| Crystal | Space group | Theory | Signed inversion gap at the G0W0 level (negative when bands are inverted) [eV] | Energy margin of the class assignment at the G0W0 level [eV] |
|---|---|---|---|---|
| Ca<sub>3</sub>SbBO<sub>3</sub> | P6<sub>3</sub>/mmc, #194 | G₀W₀@HSE06 with spin-orbit coupling | 3.73 | 3.73 |
| KMgSb | P4/nmm | G₀W₀@HSE06 with spin-orbit coupling | 2.31 | 2.31 |
| Ba<sub>2</sub>GeAs<sub>2</sub> | P2<sub>1</sub>/c, #14 | G₀W₀@HSE06 with spin-orbit coupling | 1.47 | 1.47 |